[hybrid DFT (HSE06)] PtTe2, sheet: electron affinity χ = 3.98 eV
[DFT (r2SCAN)] indium(II) selenide (InSe), two-dimensional structure: electron affinity χ = 4.26 eV
[DFT (PBE)] ZrSe2, sheet, +2.4% uniaxial strain along a shortest lattice vector, other dimensions held: electron affinity χ = 5.10 eV
[DFT (PBE)] Sn2SiGeSe8, two-dimensional structure, +4.8% equibiaxial in-plane strain: electron affinity χ = 5.89 eV